Calculated properties

crystal	space group	functional	magnetic moment per atom [μ_B/atom]
trigonal Al2 C1 S1	P-3m1	DFT-HSE06	0.00
monoclinic As3 In5 Se3	Cm	HSEsol	0.00